Calculated properties

With r2SCAN meta-GGA, we obtain for a sheet of HfZrP2ICl a CBM depth below vacuum of 4.44 eV. Calculations on a 2D form of GeSe (+0.75% uniaxial strain along the shortest lattice vector) with HSE06@PBE yield a CBM depth below vacuum of 3.20 eV. Calculations on a 2D form of AsSbSe2Te with DFT (PBEsol) (remark: doubtful) yield a CBM depth below vacuum of 4.73 eV. With AM05, we obtain for a sheet of HfSnS4 (on the lattice of TiSnS4) a CBM depth below vacuum of 6.13 eV. Calculations on a 2D form of SnSSe (-1.2% uniaxial strain along the shortest lattice vector) with r2SCAN meta-GGA (remark: doubtful) yield a CBM depth below vacuum of 5.37 eV. Calculations on a sheet of InS with DFT-LDA yield a CBM depth below vacuum of 4.79 eV. Calculations on a sheet of HfZrO4 (+2% uniaxial strain in its plane, at right angles to a shortest lattice vector, other dimensions held) with HSE06@PBE yield a CBM depth below vacuum of 2.51 eV. With r2SCAN+D3(BJ), we obtain for a 2D form of BaSn3O4 (remark: doubtful) a CBM depth below vacuum of 3.49 eV. With HSE06@PBE, we obtain for a 2D form of Al2BN3 (strained -1% along both in-plane axes) a CBM depth below vacuum of 1.76 eV. With DFT (PBE), we obtain for a 2D form of ordered GeTe0.5Se0.5 a CBM depth below vacuum of 3.45 eV. With DFT (PBE), we obtain for a 2D form of Hf2PtS5Se (-1% in-plane uniaxial strain perpendicular to the shortest lattice vector) (remark: doubtful) a CBM depth below vacuum of 4.82 eV. With r2SCAN meta-GGA, we obtain for a 2D form of MnBi2S4 a CBM depth below vacuum of 4.48 eV. Calculations on a 2D form of CuBr (at the lattice parameters of CuI) with DFT-LDA yield a CBM depth below vacuum of 3.94 eV. Calculations on a 2D form of BiAsTa2O4S4 with WC (remark: doubtful) yield a CBM depth below vacuum of 4.07 eV. With DFT-LDA, we obtain for a 2D form of Al5InTe3Se3 (strained +4% along both in-plane axes) (remark: doubtful) a CBM depth below vacuum of 4.16 eV. Calculations on a sheet of AlSe (+1.5% uniaxial strain along a shortest lattice vector) with DFT (PBEsol) yield a CBM depth below vacuum of 3.61 eV. With HSE06 hybrid DFT, we obtain for a 2D form of ZrSnS4 a CBM depth below vacuum of 6.14 eV. Calculations on a 2D form of Bi2Sb4Se3Te6 (strained +4% along both in-plane axes) with r2SCAN meta-GGA yield a CBM depth below vacuum of 5.01 eV. With r2SCAN meta-GGA, we obtain for a 2D form of MoSSe (remark: doubtful) a CBM depth below vacuum of 4.64 eV. With HSE06 hybrid DFT, we obtain for a 2D form of GeBi2Te4 (-1% uniaxial strain along the shortest lattice vector) a CBM depth below vacuum of 4.01 eV. Calculations on a 2D form of Bi2SeTe2 with DFT (PBE) yield a CBM depth below vacuum of 4.61 eV. Calculations on a 2D form of GeS with PBE+D3(BJ) yield a CBM depth below vacuum of 3.26 eV. With PBE+D3(BJ), we obtain for a 2D form of PbGeAs2 (remark: doubtful) a CBM depth below vacuum of 3.86 eV. With DFT-LDA, we obtain for a 2D form of GaP (at the lattice parameters of GaAs) a CBM depth below vacuum of 5.23 eV.